DFT results

Within OFR2, monoclinic MoB (molybdenum monoboride) in P2_1/m, monoclinic is found to have an average DOS within approximately ±0.4 eV of the Fermi level of 0.439 states/eV per atom. Within HSE, a neutral Co vacancy (V_Co) (site 1 of 3) in orthorhombic NbCoAl in Amm2, orthorhombic (36-site supercell) is found to have an average DOS within approximately ±0.4 eV of the Fermi level of 0.625 states/eV per atom. Within r²SCAN, tetragonal Ti3Ru2Fe in P4/mmm, tetragonal (remark: doubtful: the average over energy may be far from the value at the Fermi level itself, and can even change the other way) is found to have an average DOS within approximately ±0.4 eV of the Fermi level of 0.317 states/eV per atom. monoclinic CuAu11Si2 in Cm, monoclinic (distant pair) was studied in rMS-RPBEl, where its average DOS within approximately ±0.4 eV of the Fermi level equals 0.314 states/eV per atom.